Computed values

DD-RSH-CAM predicts that interstitial Pd in h-BN (space group P63/mmc) has a distance from the Pd atom to its nearest neighbour, N (charge +2) of 2.32 Å, a distance from the Pd atom to its nearest neighbour, N (charge +1) of 2.12 Å, a distance from the Pd atom to its nearest neighbour, B (charge 0) of 2.12 Å and a distance from the Pd atom to its nearest neighbour, B (charge -2) of 2.14 Å.
DFT-HSE06 gives Pd at an interstitial site (Pd_{i}) in beta-Si3N4 (space group P63/m) a distance from the Pd atom to its nearest neighbour, N (charge +2) of 2.40 Å, a distance from the Pd atom to its nearest neighbour, N (charge +1) of 2.40 Å, a distance from the Pd atom to its nearest neighbour, N (charge 0) of 2.42 Å and a distance from the Pd atom to its nearest neighbour, Si (charge -2) of 2.39 Å.